DFT results

compound & space group & case & lab value & method & remark & result \\
\hline
orthorhombic BeB$_2$C$_2$ & Pmmn & - & - & HSE06 hybrid DFT & - & computed direct gap E$_g$^dir 1.68 eV \\
monoclinic Cd$_2$B$_9$N$_9$ & P2/m & - & - & r2SCAN meta-GGA & - & heat of formation -1.21 eV per atom \\
L10 GaMn & - & (201) facet & - & r2SCAN meta-GGA & - & specific surface energy 1.39 J m-2 \\
rhombohedral Ga$_2$CdSiN$_4$ & R-3 & - & - & HSE06 hybrid DFT & - & computed E$_{gap}$ 2.91 eV \\
orthorhombic NbTa$_2$B$_2$ & Cmmm & (131) facet & - & r2SCAN meta-GGA & - & WF 3.68 eV \\
monoclinic MoB$_2$O$_6$ & C2 & (20-1) facet & - & r2SCAN meta-GGA & may be polar & specific surface energy 0.83 J m-2 \\
hexagonal NbTaN$_2$ & P-6m2 & - & - & r2SCAN meta-GGA & - & heat of formation -1.34 eV per atom \\
SrCaZnP2 & Cmc21 & - & - & HSE06 hybrid DFT & - & computed direct gap E$_g$^dir 1.65 eV; computed band gap with SOC 1.22 eV; mass density 3.47 g/cm^3; formation energy with respect to competing phases 63 meV per atom \\
Li5Nb5WO18 & P3 & - & - & r²SCANh & - & ion-clamped dielectric constant 4.73; lowest Γ-point optical vibrational wavenumber 80 1/cm; highest phonon frequency at Γ with the non-analytical term correction 988 1/cm \\
Mg3B4O & R-3m & - & - & r2SCAN meta-GGA & - & volume 9.5 Å³ per atom \\
tetragonal Cu$_4$YAgO$_8$ & I-4 & temperature: 300 & - & Boltzmann equation in PET-MAD, on a structure that the potential relaxed and DFT didn't & - & fractional contribution of the wave-like channel to κ$_{ph}$ at T = 300 K from the BTE using a machine-learning potential (MLP) 8.38 %; 4-phonon scattering normalised by total scattering for heat-transporting modes at 300 K (phonon Boltzmann equation, MLFF) 12.2 %; thermal-conductivity-weighted median phonon mean free path at 300 K from the BTE with a machine-learning interatomic potential 37.5 nm; lattice thermal conductivity along the a axis at 300 K from the Boltzmann transport equation with a machine learning interatomic potential 3.72 W/m·K; b-axis lattice thermal conductivity at 300 K (machine-learned interatomic potential, phonon BTE) 3.72 W/m·K; κ$_{ph}$ ∥ c (300 K, BTE, ML potential) 4.94 W/m·K \\
monoclinic Cu$_3$GeTa$_2$NbO$_{11}$ & C2/c & - & - & r²SCAN+U & - & G-modulus 58 GPa; Young modulus 160 GPa \\
Ba2Hf3O8 & C2/m & - & - & Boltzmann equation in r²SCAN & - & ratio of coherence conductivity κ$_c$ to total lattice thermal conductivity κ$_L$ at 300 K (BTE with the r2SCAN functional) 4.89 %; κ$_L$,max/κ$_L$,min at 300 K (r2SCAN, BTE) 1.76; minimum principal component of κ$_{ph}$(300 K) from the BTE at the r²SCAN level 3.98 W/m·K; mean ratio of phonon line width to phonon frequency at 300 K (DFT-BTE, r2SCAN) 2.19 %; orientationally averaged κ$_{lat}$ at 300 K from r2SCAN 5.5 W/m·K \\
triclinic SnHg$_2$Ag$_3$CsAs$_4$Se$_{12}$ & P1 & - & - & r²SCAN+rVV10 & - & volume 28.2 Å³ per atom \\
NaPdAl4As2 & R-3m & - & - & DFT (PBEsol) & - & magnetic moment per atom 0.00 Bohr magnetons per atom \\
CaTe2 & Pnnm & - & - & r2SCAN meta-GGA & - & G-modulus 6 GPa; Young modulus 18 GPa \\
Zn2GeSe4 & I-42m & temperature: 300 & - & r2SCAN meta-GGA & - & lattice contribution to the c-axis thermal conductivity at 300 K from Boltzmann transport theory at the r2SCAN level 9.58 W/m·K \\
triclinic Mg$_2$AsI$_6$Br & P-1 & (-111) facet & - & r2SCAN meta-GGA & - & specific surface energy 0.08 J m-2 \\
tetragonal IrNa$_3$B & P4/nmm & - & - & r2SCAN meta-GGA & - & volume 26.3 Å³ per atom \\
tetragonal YAg$_2$Zn$_2$As$_3$O$_{12}$ & I4$_1$/acd & - & - & r2SCAN meta-GGA & - & heat of formation -1.60 eV per atom \\
monoclinic Pd$_2$Bi$_5$Ge$_3$Sb$_5$O$_{30}$ & C2 & - & - & r²SCAN+rVV10 & - & mass density 7.39 g/cm^3; formation energy with respect to competing phases 15 meV per atom; cohesive energy per atom 4.46 eV per atom \\
rhombohedral Sn$_4$Ag$_3$NaGe$_3$Si$_3$As$_{12}$ & R3 & temperature: 300 & - & Boltzmann equation in PET-MAD, on a structure that the potential relaxed and DFT didn't & - & fractional contribution of the wave-like channel to κ$_{ph}$ at T = 300 K from the BTE using a machine-learning potential (MLP) 18.88 %; 4-phonon scattering normalised by total scattering for heat-transporting modes at 300 K (phonon Boltzmann equation, MLFF) 11.8 %; thermal-conductivity-weighted median phonon mean free path at 300 K from the BTE with a machine-learning interatomic potential 28.0 nm; lattice thermal conductivity along the a axis at 300 K from the Boltzmann transport equation with a machine learning interatomic potential 0.96 W/m·K; b-axis lattice thermal conductivity at 300 K (machine-learned interatomic potential, phonon BTE) 0.96 W/m·K; κ$_{ph}$ ∥ c (300 K, BTE, ML potential) 0.78 W/m·K \\
rhombohedral Tc$_2$Re$_3$Mo$_3$Zr$_4$ & R-3m & - & - & the Boltzmann equation for a metal (on r²SCAN's electron-phonon coupling, with PBEsol's spin-orbit correction) & - & electron mean free path at 300 K 1.8 nm; resistivity due to electron-phonon scattering at 300 K 76.64 micro-ohm cm; r2SCAN square-wire resistivity ρ (w = 8 nm, T = 300 K, any SOC correction included) 79.4 micro-ohm cm; Drude momentum relaxation time of electrons at 300 K in r2SCAN, with any spin-orbit coupling correction included 4.9 fs; ρ$_{max}$/ρ$_{min}$ over directions (r2SCAN, SOC-corrected where applicable) 1.49; lowest principal value of ρ$_e$-ph at 300 K from r2SCAN with any correction for spin-orbit interaction 68.21 micro-ohm cm \\
c-zirconium(IV) nitride & I-43d & - & band gap 1.6 eV (cubic (c-Zr3N4)) & DD-r²SCANH with spin-orbit coupling & - & computed E$_{gap}$ 1.49 eV \\
hexagonal Si$_2$AsP & P-6m2 & - & - & HSE06 hybrid DFT & - & computed E$_{gap}$ 0.69 eV \\
orthorhombic W$_3$B$_2$ & Cmmm & - & - & DFT (PBEsol) & - & magnetic moment per atom 0.00 Bohr magnetons per atom \\
rhombohedral SnGeTe$_2$ & R3m & temperature: 300 & - & r²SCAN+rVV10 & - & lattice thermal conductivity along the most conductive direction at 300 K (BTE, r2SCAN) 1.97 W/m·K; direction-averaged phonon thermal conductivity of the isotopically pure crystal at 300 K from the Boltzmann transport equation with r2SCAN 1.82 W/m·K; four-phonon contribution to the total scattering rate of heat-carrying phonons at 300 K (BTE, r2SCAN) 18.0 %; cutoff MFP giving half of the total lattice thermal conductivity at 300 K by the BTE with the r2SCAN meta-GGA 7.3 nm; lattice thermal conductivity κ$_a$ at 300 K from r2SCAN BTE calculations 1.97 W/m·K; κ$_{lat}$,b (300 K, BTE, r2SCAN) 1.97 W/m·K \\
tetragonal WMg$_2$BaN$_4$ & I-42m & - & - & derived from HSE06, and from the Bethe-Salpeter equation (on r²SCAN's bands, from G0W0's gap), with any spin-orbit correction & - & lowest bright exciton energy (incl. any SOC shift) 3.44 eV \\
tetragonal GeSiO$_4$ & I-4 & - & - & r2SCAN meta-GGA & without LO-TO splitting & highest phonon wavenumber at q = 0 (without LO–TO splitting) 1030 1/cm \\
tetragonal ZnSc$_2$C & P4/nmm & - & - & r2SCAN meta-GGA & - & mass density 4.37 g/cm^3; formation energy with respect to competing phases 119 meV per atom; cohesive energy per atom 4.75 eV per atom; density of states at the Fermi level 0.27 per eV per atom \\
InPb3Bi & Cm & (31-2) surface & - & r²SCAN+rVV10 & - & specific surface energy 0.49 J m-2 \\
Ni2BeSi3 & P-4m2 & - & - & r2SCAN meta-GGA & - & volume 12.3 Å³ per atom \\